DFT results

DFT (r2SCAN) gives Hg3WN4 in I-42m (+2% uniaxial strain along [001]) a total energy per atom referenced to zero strain of 1.181 meV per atom and a σ_uniaxial (tensile > 0) of 1.235 GPa. PET-MAD-S 1.6 (machine-learned potential) gives HfTiZr2Ta4Ge4 in P4mm (+1% uniaxial strain along [100]) a total energy per atom referenced to zero strain of -0.194 meV per atom and a σ_uniaxial (tensile > 0) of -0.274 GPa. rev-vdW-DF2 gives Hf3NbO8 in P-4m2 (-2.25% biaxial strain in the (001) plane, other dimensions held) a total energy per atom referenced to zero strain of 22.17 meV per atom and an average of the two in-plane principal stresses (tension taken as positive) of -15.35 GPa. PET-MAD-S 1.6 (machine-learned potential) predicts that SnGeSe2 in C2/m (-2% uniaxial strain along [0001]) has a total energy per atom referenced to zero strain of 1.589 meV per atom and a σ_uniaxial (tensile > 0) of -1.015 GPa. SevenNet-l3i5 (machine-learned potential) gives PbTi2SnO6 in Amm2 (-1% uniaxial strain along [100]) a total energy per atom referenced to zero strain of 0.412 meV per atom and a σ_uniaxial (tensile > 0) of -0.913 GPa. SevenNet-l3i5 (machine-learned potential) gives Hf2Mn3Fe in R-3m (+2.25% biaxial strain in the (10-10) plane, other dimensions held) a total energy per atom referenced to zero strain of 15.97 meV per atom and an average of the two in-plane principal stresses (tension taken as positive) of 7.633 GPa. PET-OMat-S (machine-learned potential) predicts that In2AlN2As in P3m1 (+1% biaxial strain in the (0001) plane) has a total energy per atom referenced to zero strain of 1.455 meV per atom and an average of the two in-plane principal stresses (tension taken as positive) of 1.354 GPa. DFT (PBEsol) gives InAl3Sb2As2 in R3m (-2.25% biaxial strain in the (0001) plane, other dimensions held) a total energy per atom referenced to zero strain of 12.25 meV per atom and an average of the two in-plane principal stresses (tension taken as positive) of -3.262 GPa. MACE-MPA-0 (machine-learned potential) gives Ru2Ge3 in R-3c (+1% biaxial strain in the (10-10) plane) a total energy per atom referenced to zero strain of 2.204 meV per atom and an average of the two in-plane principal stresses (tension taken as positive) of 2.096 GPa. DFT (PBEsol) predicts that InGaN2 in R3m (+1.2% shear strain between [11-20] and [1-100]) has a total energy per atom referenced to zero strain of 0.485 meV per atom and a τ_shear of 0.970 GPa. PET-MAD-S 1.6 (machine-learned potential) gives C40 chromium disilicide in P6222 (+2% uniaxial strain along [11-20]) a total energy per atom referenced to zero strain of 5.071 meV per atom and a σ_uniaxial (tensile > 0) of 6.882 GPa. MACE-MPA-0 (machine-learned potential) gives In2HfBr2I4 in C2/m (+3% biaxial strain in the (100) plane) (remark: doubtful: it relaxed to a cell whose proportions differ from the given one's by over 8%) a total energy per atom referenced to zero strain of 2.714 meV per atom and an average of the two in-plane principal stresses (tension taken as positive) of 0.254 GPa. PET-MAD-S 1.6 (machine-learned potential) predicts that Sr2IrRhZn4 in Amm2 (+2.25% shear strain between [001] and [100]) has a total energy per atom referenced to zero strain of 0.691 meV per atom and a τ_shear of 0.463 GPa. PET-OMat-S (machine-learned potential) predicts that Sr2CuF6 in Cmce (-0.5% uniaxial strain along [100]) has a total energy per atom referenced to zero strain of 0.111 meV per atom and a σ_uniaxial (tensile > 0) of -0.458 GPa. PET-OMat-S (machine-learned potential) predicts that CrAl in Fd-3m (-1.5% biaxial strain in the (110) plane) has a total energy per atom referenced to zero strain of 5.672 meV per atom and an average of the two in-plane principal stresses (tension taken as positive) of -4.726 GPa. DFT (PBEsol) predicts that Lu3ScGe4 in Cm (-1% biaxial strain in the (010) plane) has a total energy per atom referenced to zero strain of 2.529 meV per atom and an average of the two in-plane principal stresses (tension taken as positive) of -2.056 GPa. MACE-MPA-0 (machine-learned potential) predicts that Mn5Ga2Ge in I-4m2 (+1% biaxial strain in the (001) plane) (remark: not the ground state) has a total energy per atom referenced to zero strain of 0.848 meV per atom and an average of the two in-plane principal stresses (tension taken as positive) of 1.017 GPa. SevenNet-0 (machine-learned potential) gives monoclinic gallium(III) selenide (+0.5% uniaxial strain along [010]) a total energy per atom referenced to zero strain of 0.071 meV per atom and a σ_uniaxial (tensile > 0) of 0.173 GPa. DFT (PBEsol) gives spinel zinc gallate in Fd-3m (+1.5% biaxial strain in the (001) plane) a total energy per atom referenced to zero strain of 3.050 meV per atom and an average of the two in-plane principal stresses (tension taken as positive) of 3.256 GPa. DFT (PBEsol) gives Cd3Hg2ZnTe6 in P3m1 (+2.4% biaxial strain in the (0001) plane) a total energy per atom referenced to zero strain of 8.477 meV per atom and an average of the two in-plane principal stresses (tension taken as positive) of 1.716 GPa. EAM (force field) predicts that Ni7Mg in Fm-3m (-1% biaxial strain in the (001) plane) has a total energy per atom referenced to zero strain of 0.902 meV per atom and an average of the two in-plane principal stresses (tension taken as positive) of -1.189 GPa. PET-OMAD-S (machine-learned potential) predicts that In5BAs6 in Pm (-1% biaxial strain in the (001) plane) has a total energy per atom referenced to zero strain of 2.015 meV per atom and an average of the two in-plane principal stresses (tension taken as positive) of -1.248 GPa. DFT (PBEsol) gives Pu4SeS3 in Pm-3m (+2.4% biaxial strain in the (001) plane, other dimensions held) (remark: doubtful) a total energy per atom referenced to zero strain of 16.80 meV per atom. PET-MAD-S 1.6 (machine-learned potential) predicts that TiWCSi in R3m (+1.2% biaxial strain in the (0001) plane) has a total energy per atom referenced to zero strain of 3.574 meV per atom and an average of the two in-plane principal stresses (tension taken as positive) of 3.754 GPa. DFT (r2SCAN) gives SrMgZnF6 in P312 (+1% biaxial strain in the (0001) plane, other dimensions held) a total energy per atom referenced to zero strain of 1.042 meV per atom and an average of the two in-plane principal stresses (tension taken as positive) of 1.782 GPa. rigid-ion Morse (force field) gives ilmenite-type magnesium metagermanate (-0.5% uniaxial strain along [0001]) a total energy per atom referenced to zero strain of 0.212 meV per atom and a σ_uniaxial (tensile > 0) of -1.387 GPa. DFT (PBEsol) predicts that cubic strontium stannate (-1.5% biaxial strain in the (111) plane) has a total energy per atom referenced to zero strain of 5.882 meV per atom and an average of the two in-plane principal stresses (tension taken as positive) of -4.620 GPa. DFT (r2SCAN) predicts that SnSi4C in Imm2 (-3.6% biaxial strain in the (001) plane) (remark: doubtful) has a total energy per atom referenced to zero strain of 24.33 meV per atom. DFT (r2SCAN) gives K2Cd2STeSe in Cm (-1.5% biaxial strain in the (001) plane) a total energy per atom referenced to zero strain of 1.860 meV per atom and an average of the two in-plane principal stresses (tension taken as positive) of -0.552 GPa. DFT (r2SCAN) predicts that TaMnCoAl in F-43m (+1.6% biaxial strain in the (110) plane) has a total energy per atom referenced to zero strain of 9.229 meV per atom and an average of the two in-plane principal stresses (tension taken as positive) of 6.984 GPa. DFT (r2SCAN) gives LiYTi2O6 in R3 (+1% uniaxial strain along [11-20]) a total energy per atom referenced to zero strain of 0.581 meV per atom and a σ_uniaxial (tensile > 0) of 1.628 GPa. GFN1-xTB (tight binding) predicts that SnGeSi8 in Imm2 (+2% uniaxial strain along [001]) has a total energy per atom referenced to zero strain of 2.201 meV per atom and a σ_uniaxial (tensile > 0) of 1.558 GPa.